Simulation summary

PET-MAD-S 1.6 (machine-learned potential) gives Br3K2Na (space group I4/mmm) a bulk modulus of 17 GPa.

SevenNet-0 (machine-learned potential) gives ordered Sn0.5Si1.5GeC (space group Pmm2) (remark: doubtful: it relaxed to a cell whose proportions differ from the given one's by over 8%) a bulk modulus of 92 GPa.

HSE06 hybrid DFT gives ZrRuFePb (space group F-43m) a bulk modulus of 185 GPa.

PET-OMat-S (machine-learned potential) predicts that BaGe2Pd (space group R-3m) has a bulk modulus of 58 GPa.

PET-OMAD-S+D3(BJ) (machine-learned potential) predicts that GaLi2Se4Tl (space group I-4) has a bulk modulus of 38 GPa.

DFT (PBEsol) gives ScRhCuSi2 (space group I-4m2) a bulk modulus of 151 GPa.

PET-OMat-S (machine-learned potential) gives C2Si2TiW3 (space group P3m1) a bulk modulus of 218 GPa.

DFT (PBEsol) predicts that ordered KNa0.5Li0.5Te0.75Se0.25 (space group Fmm2) has a bulk modulus of 20 GPa.

DFT (PBEsol) predicts that AgGe2InO6 (space group R3) has a bulk modulus of 166 GPa.

MACE-MPA-0 (machine-learned potential) gives Sr2Cu3Ge (space group R-3m) a bulk modulus of 44 GPa.

PET-MAD-S 1.6 (machine-learned potential) predicts that SrV2PdS8 (space group P-3) has a bulk modulus of 42 GPa.

HISS gives Sn2PbSi5 (space group P-42m) a bulk modulus of 74 GPa.

HSE06 hybrid DFT predicts that CaInLa2N (space group P4/mmm) has a bulk modulus of 66 GPa.

DFT (PBEsol) gives CuSr2 (space group Pnnm) a bulk modulus of 20 GPa.

SevenNet-0 (machine-learned potential) predicts that BCu2Rh4Sc2 (space group I4/mmm) has a bulk modulus of 156 GPa.

rVV10 gives ordered In0.5Ga0.5S0.5Se0.5 (space group Pm) a bulk modulus of 31 GPa.

HSE12 predicts that Ta5Rh (space group P4/mmm) has a bulk modulus of 228 GPa.

MACE-MPA-0+D3(BJ) (machine-learned potential) predicts that ordered ZnS0.75Te0.25 (space group I-42m) has a bulk modulus of 68 GPa.

PET-OMAD-S (machine-learned potential) predicts that tetragonal zircon BiVO4 (space group I41/amd) has a bulk modulus of 117 GPa. In the lab, BiVO4 (C2/c) shows a bulk modulus of 150 GPa.

r2SCAN meta-GGA gives ordered KGe0.5Sn0.5Bi (space group P3m1) a bulk modulus of 23 GPa.

HSE06 hybrid DFT gives RuTa2Zr (space group P4mm) a bulk modulus of 195 GPa.

PET-OMAD-S (machine-learned potential) predicts that AgZnZr (space group I4mm) has a bulk modulus of 106 GPa.

PET-OMat-S (machine-learned potential) gives ordered Ta0.5Nb0.5Co2Al3 (space group I4/mmm) a bulk modulus of 164 GPa.

Stillinger-Weber (force field) predicts that Cd5S2Se2Te2Zn (space group Cm) has a bulk modulus of 55 GPa.

PET-OMAD-S (machine-learned potential) gives Cu3Pt (space group P63/mmc) a bulk modulus of 188 GPa.

SevenNet-l3i5 (machine-learned potential) predicts that BeHgMg2S4 (space group R3m) has a bulk modulus of 56 GPa.

PET-MAD-S 1.6+D3(BJ) (machine-learned potential) gives CaMgSi (space group F-43m) a bulk modulus of 50 GPa.

MACE-MPA-0 (machine-learned potential) gives GaMn5 (space group Cmmm) (remark: doubtful: it relaxed to a cell whose proportions differ from the given one's by over 8%) a bulk modulus of 160 GPa.

MACE-MPA-0 (machine-learned potential) gives ordered Sn0.8Ge0.1Si0.1 (space group I-4) a bulk modulus of 39 GPa.

DFT (PBEsol) gives Be2Zn (space group Fd-3m) a bulk modulus of 118 GPa.

PET-OMat-S (machine-learned potential) gives YSc3In2N6 (space group P3m1) a bulk modulus of 176 GPa.

DFT (PBEsol) predicts that K2PdH6 (space group Fm-3m) has a bulk modulus of 17 GPa.